SnO, doped with 10^19.6 cm⁻³ Li, grown at 700 °C with anion share 1; our DFT code (r2SCAN) (remark: in holes, at the solubility limit); log10 of the doping limit per cm³: 20.23
GaSb (dopant: Zn, doping density: 10^18.85/cm³, growth: 700 °C at anion share 1); VASP (PBEsol) (remark: in holes, at the solubility limit); log10 of the doping limit per cm³: 20.81
SnS grown at 300 °C with anion share 0.85, incorporating 10% SnSe and 10^20.05 sodium atoms per cm³; VASP (PBEsol with hybrid band edges) (remark: in holes, at the solubility limit); log10 of the doping limit per cm³: 19.60
CuGaSe2, doped with 10^19 cm⁻³ Be, grown at 490 °C with anion share 1 and copper share 1; VASP (PBEsol with hybrid band edges) (remark: in holes, at the solubility limit); log10 of the doping limit per cm³: 16.93
4H-SiC:Al,Sn ([Al] = 10^20.1 cm⁻³, [Sn] = 10^19.6 cm⁻³, growth temperature 2000 °C, anion share 0); our DFT code (r2SCAN) (remark: in holes, at the solubility limit); log10 of the doping limit per cm³: 20.00
InP, doped with 10^16.3 cm⁻³ Mg, grown at 735 °C with anion share 1; our DFT code (r2SCAN) (remark: in holes, at the solubility limit); log10 of the doping limit per cm³: 17.20
aluminum-doped germanium with a dopant concentration of 10^19.75 cm⁻³, grown at 900 °C under a hydrogen partial pressure of 10^−1.5 bar and subsequently annealed at 725 °C; VASP (PBEsol with hybrid band edges) (remark: in holes, at the solubility limit); log10 of the doping limit per cm³: 20.46
GaAs (dopant: Be, doping density: 10^19.15/cm³, growth: 1000 °C at anion share 0.3); our DFT code (r2SCAN) (remark: in holes, at the solubility limit); log10 of the doping limit per cm³: 20.51